Simulation summary

Formula  Space group  System  observed  Method  Result
LuYO₃  P3m1  +2% biaxial strain in the (0001) plane  -  PET-OMat-S (machine-learned potential)  energy relative to the unstrained cell 9.148 meV/atom; mean in-plane stress, positive in tension 5.375 GPa
SnNiTe2  R-3m  -  -  vdW-DF  density of states within about 0.2 eV of the Fermi level 0.821 states/eV per atom; mean Fermi velocity 5.751 10⁵ m/s
Zr4Al3C6  P63/mmc  +2% uniaxial strain along [11-20]  -  r²SCAN  lattice constant a 3.354 Å; lattice constant c 32.92 Å; density 5.300 g/cm³; mean distance to the nearest neighbour 2.167 Å; shortest distance from Al to its first shell of neighbours 1.945 Å; longest distance from Al to its first shell of neighbours 2.071 Å
InGa₃Al₂N₆  P3m1  -  -  PBEsol  volume 11.7 Å³ per atom
Ta₄Nb₂C₃N₃  P6̄2m  -  -  PBEsol  formation energy -0.84 eV per atom
α-quartz SiO2  P3221  -  a = 4.913, c = 5.404 Å (quartz (low, below 573 C)), density = 2.648 g/cm³ (α-quartz, calculated from cell)  PBEsol  lattice constant a 4.951 Å; lattice constant c 5.452 Å; density 2.586 g/cm³; mean distance to the nearest neighbour 1.630 Å
MgZn2SeTe2  Cm  -  -  PBEsol  formation energy -0.61 eV per atom
RhCo₃  P6̄m2  +3.6% uniaxial strain along [0001]  -  PET-OMat-S (machine-learned potential)  volume 12.1 Å³ per atom
Cd₃MnAs₂I₂  P3m1  no spin  -  PBEsol  lattice constant a 4.370 Å; lattice constant c 14.33 Å; density 5.574 g/cm³; mean distance to the nearest neighbour 2.537 Å
YGaAl₂O₆  Pm  -  -  SevenNet-0 (machine-learned potential)  volume 11.7 Å³ per atom
In2SeS  P63mc  -  -  PET-OMat-S+D3(BJ) (machine-learned potential)  bulk modulus 32 GPa
PdCoNi₂  P6̄m2  -  -  LDA  net magnetic moment 0.84 μB per atom